Calculations on the (Sc_Al + B_Al) complex in AlN (charge -1, spin 1/2, about C1 symmetry, nucleus: N with 4 Al at 1.88 to 1.93 Å, 3.54 Å from the atom with the most spin) with r2SCAN on HSE06 geometries (remark: in a test radical the isotropic part was over 25% off the all-electron value) yield an isotropic ¹⁴N hfcc of 34.5 MHz and an axial part b of the ¹⁴N hyperfine interaction (A∥ = a_iso + 2b) of 1.56 MHz.

Calculations on Nb_Ga in GaN (charge +1, spin 1/2, about C1 symmetry, nucleus: N with 3 Ga at 1.97 to 1.98 Å and 1 Nb at 2.05 Å, 2.05 Å from the atom with the most spin) with DD-PBE0 on HSE06 geometries yield an isotropic ¹⁴N hfcc of -3.14 MHz, an axial part b of the ¹⁴N hyperfine interaction (A∥ = a_iso + 2b) of 1.76 MHz, a ¹⁴N quadrupole coupling constant e²qQ/h of -0.99 MHz and a Voronoi spin population of the atom of 0.044 electrons.